DFT results

| Crystal | Method | Remark | Energy of a surface-bond-breaking form relative to the ground-state intact form [eV] |
|---|---|---|---|
| 4-atom manganese nucleus on the clean GaAs(110) surface | r2SCAN+rVV10 | this method missed its lab check; reactions weren't searched for, so a lower one may exist | -0.14 |
| Nb2 cluster on freestanding monolayer MoS2 with one in 16 top S atoms missing | r2SCAN+rVV10 | this method missed its lab check; reactions weren't searched for, so a lower one may exist | -1.80 |
| Zn_4 on Ru(0001)-(2×2)-O (0.25 ML, hcp sites) | r2SCAN+rVV10 | the slab's magnetism may be an artefact; this method missed its lab check; reactions weren't searched for, so a lower one may exist | -0.91 |
| Pd_3 on ML 1T-PtSe2 | r2SCAN+rVV10 | this method missed its lab check; reactions weren't searched for, so a lower one may exist | -1.14 |
| Fe_4 on ML 1T-HfS2 | r2SCAN+rVV10 | this method missed its lab check; reactions weren't searched for, so a lower one may exist | -0.01 |
| a 6-atom Nb cluster on bare GaN(10-10) | r2SCAN+rVV10 | this method missed its lab check; reactions weren't searched for, so a lower one may exist | -3.54 |
| Ni_2 cluster supported on a MoTe2 monolayer | r2SCAN+rVV10 | this method missed its lab check; reactions weren't searched for, so a lower one may exist | -1.11 |
| cluster of 4 Cu atoms on Si(111) terminated by a single H on each top Si atom | r2SCAN+rVV10 | this method missed its lab check; reactions weren't searched for, so a lower one may exist | -1.37 |
| a 2-atom Nb cluster on α-cristobalite SiO2(101) with 4.9 single silanols per nm² | r2SCAN+rVV10 | this method missed its lab check; reactions weren't searched for, so a lower one may exist | -2.04 |
| a 6-atom Nb cluster on bare Ge(100), with buckled dimers (p(2×2)) | r2SCAN+rVV10 | this method missed its lab check; reactions weren't searched for, so a lower one may exist | -1.55 |